First-principles data

With r²SCAN, we obtain for Co<sub>2</sub>La<sub>2</sub>O<sub>5</sub> in Ima2, #46 a max. atomic moment of 2.37 μ_B, a magnetization of 0.00 T and an energy gain of the FM state over the most stable alternative spin configuration of -87 meV per magnetic atom.

With r²SCAN, we obtain for S<sub>4</sub>TiYb<sub>2</sub> in Cmmm, #65 a max. atomic moment of 0.52 μ_B, a magnetization of 0.00 T and a magnitude of the spin polarisation P at the Fermi energy of 99 %.